HSE06 on r²SCAN geometries run on V-doped 4H-SiC (P6₃mc, 1.56% of Si sites substituted, 7.6×10²⁰ cm⁻³), periodically repeated neutral dopants, k site coordinated by 4 C, r2SCAN lattice constants of the pristine host, site symmetry m, no SOC (remark: not checked against measurements; another form is close in energy, and other methods may prefer it) finished: Ē_d,maj − E_V of the lowest V d level in the CB = 3.34 eV, low-energy edge of the first majority-spin vanadium d level in the conduction band, referenced to the valence band top = 3.13 eV, top of the lowest spin-majority V d-derived band in the CB, measured from the VBM = 3.62 eV, occupancy of the lowest majority-spin V d level in the conduction band = 0.0 %, fraction on V of the lowest V d level in the majority-spin conduction band = 50 %